| compound | space group | case | method | result |
|---|---|---|---|---|
| InGaN2 (indium gallium nitride) | P3m1 | -3% (11-20) biaxial strain | PBE | atomic volume 13.4 Å^3/atom |
| Ga5AlN6 (gallium aluminum nitride) | Cm | - | PBEsol | m_h* (harmonic average over directions) 0.472 mₑ |